DFT results

RhNbO4 in I41md, at 300 K by DFT (r2SCAN) → κL ∥ a (within one 100 nm grain) 7.2 W/m-K, κL along b in a single 100 nm grain 7.2 W/m-K, grain-interior phonon thermal conductivity parallel to c at 100 nm grain size 6.7 W/m-K
SrBiTeO6 in P-31c by DFT (r2SCAN) (remark: has imaginary modes; without LO-TO splitting) → highest Γ-point phonon frequency 665 1/cm
orthorhombic CsPbBr3 in Pnma by r2SCAN+rVV10 → rms atomic displacement of cesium per Cartesian direction at 298 K 0.163 Å, rms atomic displacement of lead per Cartesian direction at 298 K 0.149 Å, rms atomic displacement of bromine per Cartesian direction at 298 K 0.162 Å
ZrPdSi in Pnma by HSE06 with spin–orbit coupling → relaxation-time-normalized electrical conductivity of the undoped crystal parallel to the a axis at 300 K 20 ×10¹⁸ per Ω m s, relaxation-time-normalized electrical conductivity of the undoped crystal parallel to the a axis at 600 K 23 ×10¹⁸ per Ω m s, relaxation-time-normalized electrical conductivity of the undoped crystal parallel to the a axis at 900 K 26 ×10¹⁸ per Ω m s, σb/τ (undoped, 300 K) 35 ×10¹⁸ per Ω m s, σb/τ (undoped, 600 K) 39 ×10¹⁸ per Ω m s, σb/τ (undoped, 900 K) 46 ×10¹⁸ per Ω m s
KHC3O2 in P21/c, at 300 K by DFT (r2SCAN) → frequency at 50% cumulative lattice thermal conductivity 42 1/cm, frequency at 90% cumulative lattice thermal conductivity 103 1/cm
Ba2Ca2Sb2O in I4/mmm by HSE06 with spin–orbit coupling → Seebeck coefficient along a at zero doping and T = 600 K -24 uV/K, Seebeck coefficient along a at zero doping and T = 900 K -36 uV/K, intrinsic Scc(600 K) -396 uV/K, intrinsic Scc(900 K) -313 uV/K
β-GaO(OH) by DFT (r2SCAN) → rms atomic displacement of gallium per Cartesian direction at 0 K 0.036 Å, rms atomic displacement of oxygen per Cartesian direction at 0 K 0.051 Å, rms atomic displacement of hydrogen per Cartesian direction at 0 K 0.113 Å
LaTiTaO6 in C2 by DFT (r2SCAN) → single-crystal elastic constant C11 178 GPa, single-crystal elastic constant C12 67.6 GPa, single-crystal elastic constant C13 101 GPa, single-crystal elastic constant C22 227 GPa, single-crystal elastic constant C23 129 GPa, single-crystal elastic constant C33 237 GPa
AgScTe2O8 in Cmmm, 300 K by DFT (r2SCAN) → upper cut-off frequency enclosing 50% of the integrated spectral thermal conductivity κ(ω) for 100 nm grains 92 1/cm, upper cut-off frequency enclosing 90% of the integrated spectral thermal conductivity κ(ω) for 100 nm grains 252 1/cm
BaMg3GeN4 in Cm, 300 K by DFT (r2SCAN) → frequency at 50% cumulative lattice thermal conductivity 64 1/cm, frequency at 90% cumulative lattice thermal conductivity 299 1/cm
Mo2TeSe3 in P-6m2 by r2SCAN+rVV10 and r2SCAN (remark: signs depend on the cell's orientation) → piezoelectric charge coefficient d22 -0.4 pC/N
Cr2Al in I4/mmm, 600 K by DFT (r2SCAN) → 100 × F_cubic/F_harmonic at classical thermal displacements 16, four-phonon percentage of the total scattering rate of heat-carrying phonons 15, percentage of κ_lat carried by phonon coherences 0.00
MnFeSe2 in P-4m2 by r2SCAN+rVV10 → rms atomic displacement of manganese per Cartesian direction at 298 K 0.122 Å, rms atomic displacement of iron per Cartesian direction at 298 K 0.120 Å, rms atomic displacement of selenium per Cartesian direction at 298 K 0.120 Å
post-perovskite MgGeO3 in Cmcm by DFT (r2SCAN) → mean energy of the longitudinal polar phonons 77 meV
NdS2 in P21/c by DFT (r2SCAN) → average on-site harmonic force constant for neodymium 125 N/m, average on-site harmonic force constant for sulfur 114 N/m
BiI3-type FeCl3 by hybrid DFT (HSE06) → ion-clamped dielectric constant 4.04, n 2.01, birefringence magnitude 0.277, R (below Eg) 0.113, electronic part of the polarisability (αel) 11.1 Å³ per formula unit